DFT results

Al6P4SbAs [Pm]; PET-MAD-S 1.6+D3(BJ) (machine-learned potential); lowest optical phonon at the zone centre (negative if imaginary) 58.65 cm⁻¹
BiAl3O6 [Cm]; GGA-PBEsol; mean distance from the Bi site to its 5 nearest neighbours 2.328 Å
In3GaSe4 [Cm]; PBE+D3(BJ); volume 28 Å³/atom
InB5N4Sb2 [Cm]; GGA-PBE (remark: doubtful: the cells may differ in a second way, such as a distortion that only some of them made, so their differences needn't come from the stated change); density of states within about 0.4 eV of the Fermi level 0.097 states/eV per atom
SrAgPO4 [Cmcm]; HSE06@PBE; calculated band gap 3.7 eV
MoReSe4 [Cm]; optB88-vdW; volume 21 Å³/atom
Ge4Te3S, sheet; PBE0@PBE; ionization energy 4.8 eV
PbP, two-dimensional (2D) nanosheet; r2SCAN+D3(BJ); ionization energy 5.6 eV
SrLa [Pm-3m]; DFT-LDA; volume 40 Å³/atom
chalcopyrite CuGaSe2, (001) in-plane biaxial strain of -1.6%; GGA-PBEsol; lattice constant a 5.486 Å; lattice constant c 11.29 Å; density 5.691 g/cm³; mean distance to the nearest neighbour 2.386 Å; shortest distance from Ga to its first shell of neighbours 2.426 Å; longest distance from Ga to its first shell of neighbours 2.426 Å; vs observed: unstrained CuGaSe2 (chalcopyrite, I-42d): a = 5.604, c = 11.089 Å, density = 5.56 g/cm³
Mn3NiN [Pm-3m], +1.5% uniaxial strain parallel to [001]; r²SCAN; net magnetic moment 2.0 μB/atom
Mo2SSe2Te [P3m1], at 6 gigapascals; PBE+D3(BJ); lowest optical phonon at the zone centre (negative if imaginary) 46.87 cm⁻¹